Calculated properties

formula, space group, system, method, result
iron(II) oxide, "C2/m, no. 12", -, HSE06 hybrid DFT, calculated band gap 2.29 eV
YV6Sn6, "P6/mmm, no. 191", -, r²SCAN+rVV10, density 7.75 g/cc; formation energy ΔEcp relative to the most competing phases -2 meV/atom; E_coh per atom 4.51 eV atom⁻¹; DOS at EF 0.31 per eV per atom
Fe5Sn7, I4mm, -, r2SCAN meta-GGA, volume per atom 19.5 Å^3/atom
silicon monoselenide, "Cmc21, no. 36", -, rev-vdW-DF2, density 3.66 g/cc; formation energy ΔEcp relative to the most competing phases 37 meV/atom
CdSc2O4, "Fd-3m, no. 227", -, r2SCAN meta-GGA, magnetization M 0.00 Bohr magnetons per atom
NaLiFe2Sn4O12, "C2, no. 5", -, r²SCAN+U, shear modulus G 32 GPa; Young's modulus 84 GPa
NaNbO2, "P63/mmc, no. 194", -, the RPA on the bulk modulus (on PBEsol's orbitals), bulk modulus in the random-phase approximation 157 GPa
LaAsSe3, "Pna21, no. 33", -, r2SCAN meta-GGA, density 5.55 g/cc; formation energy ΔEcp relative to the most competing phases 44 meV/atom; E_coh per atom 4.09 eV atom⁻¹
Ti3NbAl2, P-3m1, (11-20) surface, DFT (PBEsol), WF 4.52 eV
TlHgSbTe3, "Cmc21, no. 36", -, r²SCAN+rVV10, density 7.85 g/cc; formation energy ΔEcp relative to the most competing phases 19 meV/atom; E_coh per atom 2.43 eV atom⁻¹
KSbTeO6, P-31c, -, r2SCAN meta-GGA, shear modulus G 30 GPa; Young's modulus 76 GPa
Mg2ZnS3, "Cc, no. 9", -, r2SCAN meta-GGA, volume per atom 21.6 Å^3/atom